Calculations on LiCa2CuN2 in P42/mnm with r2SCAN meta-GGA yield an energy separation between the two highest valence bands of 0.00 eV.
Calculations on cesium iodate in R3m with r2SCAN meta-GGA yield an energy separation between the two highest valence bands of 0.46 eV.
With r²SCAN+rVV10, we obtain for C₁₅H₁₀BrFO in P1̄ an energy separation between the two highest valence bands of 0.07 eV.
With r²SCAN+rVV10, we obtain for BaLaAgSeS2 in Cmcm an energy separation between the two highest valence bands of 0.00 eV.
Calculations on FrNdSe2 in R-3m with r²SCAN+rVV10 yield an energy separation between the two highest valence bands of 0.00 eV.
Calculations on RbCuCl₂ in R3̄m with r²SCAN+rVV10 yield an energy separation between the two highest valence bands of 0.00 eV.
Calculations on Rb₂K₃InBr₆ in C2/m with r²SCAN+rVV10 yield an energy separation between the two highest valence bands of 1.26 eV.
Calculations on Y₂SnF₈ in C2/m with r2SCAN meta-GGA yield an energy separation between the two highest valence bands of 1.19 eV.
With r²SCAN+rVV10, we obtain for WMoSe₄ in P6̄m2 an energy separation between the two highest valence bands of 0.37 eV.
Calculations on NaAlSiS4 in Cmcm with r2SCAN meta-GGA yield an energy separation between the two highest valence bands of 0.22 eV.
With r2SCAN meta-GGA, we obtain for ScPaTi2O8 in I-4 an energy separation between the two highest valence bands of 0.27 eV.
With r2SCAN meta-GGA, we obtain for gallium tantalate in C2/m an energy separation between the two highest valence bands of 0.01 eV.
With r2SCAN meta-GGA, we obtain for Fr₃AlH₆ in Fm3̄m an energy separation between the two highest valence bands of 0.00 eV.
With r2SCAN meta-GGA, we obtain for NaP₇ in I4₁/acd an energy separation between the two highest valence bands of 0.00 eV.
Calculations on Ba₄SbAsO in I4mm with r²SCAN+rVV10 yield an energy separation between the two highest valence bands of 0.00 eV.
Calculations on BaGaF5 in P21 with r2SCAN meta-GGA yield an energy separation between the two highest valence bands of 0.00 eV.